First-principles data

r2SCAN ΔSCF gives Cd on In's site in bixbyite In2O3 in Ia-3 (charge -1, on the In site with 6 O at 2.13 to 2.23 Å, atom: In with 6 O at 2.14 to 2.20 Å, 3.4 Å from the defect) (remark: such values missed their lab check, which had only other elements) an In 3d binding energy shift with respect to the corresponding site in the pristine bulk of -0.43 eV, a ΔEB(In 3d) relative to the perfect-crystal In site average of -0.47 eV, an initial-state contribution to the In 3d core-level shift relative to the same site in the perfect crystal of -0.43 eV and a final-state term of the In 3d CLS (referenced to the equivalent site in the defect-free bulk) of 0.00 eV.
HSE06 ΔSCF predicts that an In atom (bonded to 5 O at 2.07 to 2.28 Å; 5.5 Å into the amorphous InGaZnO4 from the interface) in a stack of all-amorphous HfO2-on-InGaZnO4 stack (remark: atoms' shifts narrowly missed their lab check; one small model of the interface) has an In 3d BE shift (reference: mean peak position inside the amorphous InGaZnO4 film) of 0.09 eV.
LAK ΔSCF on r2SCAN geometries gives an In atom (neighbours O at 2.09, 2.13, 2.19, 2.22, 2.33 and 2.36 Å; nearest metal Ga at 3.24 Å) in non-crystalline In–Ga–Zn oxide with [In]:[Ga]:[Zn] = 2:1:3 (defect-free, quenched sample 1) (remark: not checked against measurements; a learned potential made the glass) an In 3d core-level shift (CLS) from the mean In binding energy in the pristine film of 0.08 eV.
HSE06 ΔSCF on r2SCAN geometries gives an In atom (with a share of the trapped electrons; neighbours O at 2.13, 2.13 and 2.26 Å; nearest metal Zn at 2.71 Å; 2.75 Å from the defect) at interstitial H (charge -1; as a hydroxyl; nearest metals In at 2.5 Å, In at 2.6 Å, In at 2.8 Å, Zn at 2.8 Å and Ga at 3.0 Å) in amorphous In-Ga-Zn oxide (In:Ga:Zn = 1:1:2) (remark: not checked against measurements; a learned potential made the glass; metals trap two of the electrons, and in HSE06 such forms are almost never as stable as charge +1; includes a lasting rearrangement of the glass; without the cell's charged background, about 0.2 eV higher per unit of positive charge) an In 3d core-level shift (CLS) from the mean In binding energy in the pristine film of -0.51 eV.
LAK ΔSCF on r2SCAN geometries predicts that an In atom (neighbours O at 2.14, 2.15, 2.20, 2.25 and 2.26 Å; H at 1.78 Å; nearest metal Zn at 3.00 Å; 1.78 Å from the defect) at interstitial H (charge -1; as H on metal; nearest metals In at 1.8 Å, Ga at 2.2 Å, Zn at 2.3 Å, In at 3.1 Å and In at 3.3 Å) in non-crystalline In–Ga–Zn oxide with [In]:[Ga]:[Zn] = 3:1:2 (remark: not checked against measurements; a learned potential made the glass; usually not the lowest form at this charge; without the cell's charged background, about 0.2 eV higher per unit of positive charge) has an In 3d core-level shift (CLS) from the mean In binding energy in the pristine film of -0.46 eV.
HSE06 ΔSCF on r2SCAN geometries predicts that a random atom in amorphous indium zinc oxide with an atomic In:Zn ratio of 5:1 (defect-free) (remark: not checked against measurements; a learned potential made the glass) has an average In 3d chemical shift from the mean indium binding energy in the defect-free film (4 sites) of 0.10 eV, an Eb(In 3d, lowest of 4 sites) − Eb(In 3d, defect-free film mean) of -0.02 eV, an In 3d binding energy minus its mean over In atoms in the defect-free film, highest of 4 sites of 0.32 eV, an intersite spread in the chemical shift of the In 3d photoelectron binding energy (1σ, 4 sites) of 0.15 eV, an average O 1s chemical shift from the mean oxygen binding energy in the defect-free film (16 sites) of 0.04 eV and an Eb(O 1s, lowest of 16 sites) − Eb(O 1s, defect-free film mean) of -0.69 eV.
LAK ΔSCF on r2SCAN geometries gives an In atom (neighbours O at 2.11, 2.11, 2.20, 2.21, 2.27 and 2.38 Å; nearest metal In at 3.30 Å; 2.59 Å from the defect) at interstitial H (charge +1; as a hydroxyl; nearest metals In at 2.3 Å, In at 2.6 Å, Zn at 2.6 Å, In at 2.6 Å and In at 2.8 Å) in non-crystalline In–Ga–Zn oxide with [In]:[Ga]:[Zn] = 4:1:1 (remark: not checked against measurements; a learned potential made the glass; without the cell's charged background, about 0.2 eV higher per unit of positive charge) an In 3d core-level shift (CLS) from the mean In binding energy in the pristine film of -0.20 eV.
r2SCAN ΔSCF gives an In atom (neighbours O at 2.02, 2.09, 2.10 and 2.11 Å; nearest metal Zn at 3.36 Å; 2.11 Å from the defect) at an O vacancy (charge +2; the missing O was bonded to 3 In; nearest metals In at 2.1 Å, In at 2.3 Å, In at 2.5 Å, In at 2.9 Å and In at 3.4 Å) in non-crystalline In–Ga–Zn oxide with [In]:[Ga]:[Zn] = 10:1:1 (remark: not checked against measurements; a learned potential made the glass; without the cell's charged background, about 0.2 eV higher per unit of positive charge) an In 3d core-level shift (CLS) from the mean In binding energy in the pristine film of 0.66 eV.
r2SCAN ΔSCF predicts that an In atom (neighbours O at 2.02, 2.05, 2.12 and 2.22 Å; nearest metal Zn at 3.28 Å; 3.05 Å from the defect) at an O vacancy (charge +2; the missing O was bonded to 3 In and 1 Ga; nearest metals In at 2.1 Å, Ga at 2.3 Å, In at 2.5 Å, In at 3.0 Å and Ga at 3.3 Å) in amorphous InGaZnO4 (remark: not checked against measurements; a learned potential made the glass; includes a lasting rearrangement of the glass; without the cell's charged background, about 0.2 eV higher per unit of positive charge) has an In 3d core-level shift (CLS) from the mean In binding energy in the pristine film of 0.43 eV.
HSE06 ΔSCF on r2SCAN geometries predicts that an In atom (neighbours O at 2.05, 2.12, 2.15, 2.17 and 2.25 Å; nearest metal Zn at 3.12 Å) in non-crystalline In–Ga–Zn oxide with [In]:[Ga]:[Zn] = 4:2:3 (defect-free, quenched sample 6) (remark: not checked against measurements; a learned potential made the glass) has an In 3d core-level shift (CLS) from the mean In binding energy in the pristine film of 0.18 eV.
HSE06 ΔSCF on r2SCAN geometries predicts that an In atom (neighbours O at 2.05, 2.06, 2.13, 2.14 and 2.20 Å; nearest metal In at 3.20 Å; 2.44 Å from the defect) at interstitial H (charge +1; as a hydroxyl; nearest metals Ga at 2.3 Å, In at 2.4 Å, Ga at 2.5 Å, Ga at 2.8 Å and In at 3.0 Å) in non-crystalline In–Ga–Zn oxide with [In]:[Ga]:[Zn] = 2:1:1 (remark: not checked against measurements; a learned potential made the glass; without the cell's charged background, about 0.2 eV higher per unit of positive charge) has an In 3d core-level shift (CLS) from the mean In binding energy in the pristine film of -0.07 eV.
LAK ΔSCF on r2SCAN geometries gives an In atom (with a share of the trapped electrons; neighbours O at 2.10, 2.24, 2.28, 2.31 and 2.35 Å; nearest metal Ga at 2.83 Å; 1.9 Å from the defect) at an O vacancy (charge 0; the missing O was bonded to 2 In and 2 Ga; nearest metals Ga at 1.8 Å, In at 1.9 Å, Ga at 2.2 Å, In at 2.7 Å and Ga at 3.3 Å) in amorphous In-Ga oxide (In:Ga = 3:1) (remark: not checked against measurements; a learned potential made the glass; it may ionize in a larger cell) an In 3d core-level shift (CLS) from the mean In binding energy in the pristine film of -0.44 eV.